crystal  space group  functional  remark  formation energy [eV per atom]
lutetium pyrogermanate  C2/m  vdW-DF2  doubtful: it includes the strain energy of another functional's geometry  -2.60
Zn2Sn2BiAsSb2  P1  HSE06  doubtful: it includes the strain energy of another functional's geometry  -0.10
LaCe3In2Ge4  Amm2  MACE-MPA-0 (machine-learned potential)  -  -0.68
Ba2CaAl2P4  C2/m  PBEsol  -  -1.02